Simulation summary

Compound, Space group, Case, Method, Remark, Result
a-Si₃N₄ with 4.3 NH₂ sites and 4.3 NH sites per nm² of surface, -, "C atom (bonded to H, N and C; one of 2 alike) of intact adsorbed pyridine, at a coverage of 0.86/nm²", r2SCAN+rVV10, "one small patch, and a learned potential made the glass; the surface is metastable, as it has a lower form", bond length C-H 1.08 Å; bond length C-N 1.34 Å; bond length C-C 1.39 Å; height above the adsorbate-free surface's top heavy atom 0.2 Å
the gas-phase dissociative electron attachment e⁻ + SiCl3(NCO) → SiCl3 + NCO⁻, -, -, r2SCAN-D4//ωB97X-D3(BJ), not checked against measurements, thermochemical threshold energy at 0 K 1.48 eV
dissociative electron attachment to gas-phase TaOBr yielding TaBr⁻ + O, -, -, r2SCAN-D4//ωB97X-D3(BJ), not checked against measurements; a ground state's spin is unsure, thermochemical threshold energy at 0 K 7.04 eV
"Si(100)-(2×1):H,OH with one of each on every dimer and all OH along the same edge of the row", -, "Zr atom (in C11H24N3Zr; bonded to 3 N and 5 C, and to O of the surface) of reacted ZrCp(NMe2)3 (turned into C11H24N3Zr (with H from the slab, on O)), at a coverage of 0.85/nm²", r2SCAN on r2SCAN+rVV10 geometries, other products may be lower, Bader charge of Zr (ground state) 2.37 e
zinc indium gallium oxide ZnInGaO₄, "R3m, #160", As-for-In substitution, DFT-r2SCAN, this charge state isn't settled, Bader charge of the As atom (defect charge +2) 2.75 e; Bader charge of the As atom (defect charge 0) 1.73 e
non-crystalline In–Ga–Zn oxide with [In]:[Ga]:[Zn] = 4:1:1, -, "In atom (neighbours O at 2.04, 2.05, 2.09, 2.13 and 2.21 Å; nearest metal Ga at 2.99 Å; 3.76 Å from the defect) at an O vacancy (charge +2; the missing O was bonded to 4 In; nearest metals In at 2.2 Å, In at 2.2 Å, In at 2.7 Å, In at 3.4 Å and In at 3.7 Å)", DFT-r2SCAN, "such values missed their lab check, which had only other elements; a learned potential made the glass; includes a lasting rearrangement of the glass", quadrupole coupling C_Q of ¹¹⁵In 93 MHz; field-gradient asymmetry η 0.31
yttrium nickel phosphide YNi₂P₂, "I4/mmm, #139", crystal structure from r2SCAN, DFT-r2SCAN, -, "product ρλ of resistivity and mean free path (constant mean free path, along a) 17.5 ×10⁻¹⁶ Ω m²; product ρλ of resistivity and mean free path (constant mean free path, along c) 12.9 ×10⁻¹⁶ Ω m²; product ρλ of resistivity and mean free path (constant mean free path, from the conductivity's mean over directions) 15.6 ×10⁻¹⁶ Ω m²"
tetragonal-phase (P4mm) BaTiO₃(001) with RuO₂-terminated SrRuO₃(001) top and bottom contacts shorted together, -, "21 cation planes thick, ending in BaO, cubic perovskite SrRuO3 strained to fit the film, abrupt single-domain model, planes counted from the interface that the polarization points away from", r2SCAN+rVV10, not checked against measurements, out-of-plane polar cation-anion offset in cation plane 19 0.08 Å; out-of-plane polar cation-anion offset in cation plane 20 0.09 Å; out-of-plane polar cation-anion offset in cation plane 21 0.11 Å
wurtzite AlN, P63mc, "Mn on Al's site, charge -1, 5 unpaired electrons, no free-carrier scattering, 1e20 defects/cm³, averaged over directions", PBEsol (partly with r2SCAN force constants) + T-matrix and Boltzmann transport, the same calculation in r2SCAN missed its lab check on dopants that give free carriers; the defect's scattering is probably a little low; leaves out scattering by the defect's spin or reorientation, lattice thermal conductivity at 200 K 235 W/(m K); lattice thermal conductivity at 400 K 118 W/(m K); lattice thermal conductivity at 600 K 81.8 W/(m K)
Si₂N₂O, "Cmc2₁, #36", "defect pair of a C-for-N substitution and a N vacancy, charge -1, spin 1/2, about C1 symmetry, nucleus: Si with 1 O at 1.64 Å and 2 N at 1.72 to 1.75 Å, with the most spin", DFT-HSE06, the isotropic part lacks core polarization, isotropic ²⁹Si hyperfine coupling a -802 MHz; axial ²⁹Si hyperfine coupling b (A∥ = a + 2b) -46.8 MHz
Al, Fm-3m, "free-standing 1.15 nm thick (111) film, 5 atomic layers, with 7.3 H atoms/nm² adsorbed in an ordered layer on the top face, 300 K, current along [10-1]", PBEsol on rescaled r2SCAN geometries, not checked against measurements, ballistic conductance per width (Fermi level shifted by -0.2 eV) 15.0 G₀/nm; ballistic conductance per width (Fermi level shifted by -0.1 eV) 15.1 G₀/nm; ballistic conductance per width (Fermi level shifted by +0.1 eV) 15.8 G₀/nm; ballistic conductance per width (Fermi level shifted by +0.2 eV) 15.5 G₀/nm
the aqueous oxidation of the Ge-Ge bond of Ge(GeH3)2(OH)-GeH3 (a cluster model of germanium) by peracetic acid, -, "3 further explicit waters, etchant at 1 mol/L, one-step oxidation", ωB97M-V/C-PCM//B3LYP-D4, "this method missed its lab check; the change with temperature is unreliable; B3LYP-D4 and ωB97M-V disagree, so the saddle may be misplaced; probably too high, as this functional overestimates saddles with a long O-O bond; ωB97M-V's barriers for Ge and SiGe are far above those from measured etch rates", "log10 of the Eyring rate per bond in s⁻¹ (80 °C, 1 mol/L of etchant) -8.7"